Calculations on Pd$_{5}$PtSc$_{2}$ (Pbam) with r2SCAN yield a CIELAB lightness L* of 82, a color coordinate a* of -2, a yellowness (b*) of -7 and a metric chroma C*$_{ab}$ of 8.
Calculations on ScTi$_{2}$V (P4/mmm) with r2SCAN yield a CIELAB lightness L* of 76, a color coordinate a* of 1, a yellowness (b*) of -1 and a metric chroma C*$_{ab}$ of 1.
Calculations on rutile O$_{2}$Rh with r2SCAN yield a CIELAB lightness L* of 58, a color coordinate a* of 0.00, a yellowness (b*) of -14 and a metric chroma C*$_{ab}$ of 14.
With r2SCAN, we obtain for Sc5Mg2Hf (I4/mmm) a CIELAB lightness L* of 80, a color coordinate a* of -1, a yellowness (b*) of 5 and a metric chroma C*$_{ab}$ of 5.
With r2SCAN, we obtain for Au$_{2}$GaZn$_{3}$ (Pmc2$_{1}$) a CIELAB lightness L* of 90, a color coordinate a* of -1, a yellowness (b*) of 2 and a metric chroma C*$_{ab}$ of 2.
Calculations on Mn$_{3}$Rh (I4/mmm) with r2SCAN yield a CIELAB lightness L* of 81, a color coordinate a* of 0.00, a yellowness (b*) of 3 and a metric chroma C*$_{ab}$ of 3.
With r2SCAN, we obtain for MgRhSm$_{4}$ (F-43m) a CIELAB lightness L* of 81, a color coordinate a* of -3, a yellowness (b*) of 2 and a metric chroma C*$_{ab}$ of 3.
Calculations on AsSc$_{4}$Se$_{3}$ (I4/mmm) with r2SCAN yield a CIELAB lightness L* of 45, a color coordinate a* of 9, a yellowness (b*) of -15 and a metric chroma C*$_{ab}$ of 17.
With r2SCAN, we obtain for InMgSn$_{2}$ (Cmcm) a CIELAB lightness L* of 90, a color coordinate a* of 0.00, a yellowness (b*) of -2 and a metric chroma C*$_{ab}$ of 2.
With r2SCAN, we obtain for AuMg$_{4}$PdPt$_{2}$ (R-3m) a CIELAB lightness L* of 85, a color coordinate a* of -2, a yellowness (b*) of 0.00 and a metric chroma C*$_{ab}$ of 2.
Calculations on Nb2VRu (P4/mmm) with r2SCAN yield a CIELAB lightness L* of 84, a color coordinate a* of 0.00, a yellowness (b*) of 5 and a metric chroma C*$_{ab}$ of 5.
Calculations on V3ZnN (Cmcm) with r2SCAN yield a CIELAB lightness L* of 79, a color coordinate a* of 1, a yellowness (b*) of 0.00 and a metric chroma C*$_{ab}$ of 1.
With r2SCAN, we obtain for Ag3AuZn4 (I4/mmm) a CIELAB lightness L* of 87, a color coordinate a* of 1, a yellowness (b*) of 8 and a metric chroma C*$_{ab}$ of 8.
With r2SCAN, we obtain for CeFeNSi (P4/nmm) a CIELAB lightness L* of 71, a color coordinate a* of 3, a yellowness (b*) of 4 and a metric chroma C*$_{ab}$ of 5.
With r2SCAN, we obtain for Ba$_{2}$Cr$_{2}$F$_{2}$OSe$_{2}$ (I4/mmm) a CIELAB lightness L* of 55, a color coordinate a* of -5, a yellowness (b*) of 5 and a metric chroma C*$_{ab}$ of 7.
Calculations on Co$_{2}$Ta$_{3}$Zr (Fmm2) with r2SCAN yield a CIELAB lightness L* of 81, a color coordinate a* of 2, a yellowness (b*) of 2 and a metric chroma C*$_{ab}$ of 3.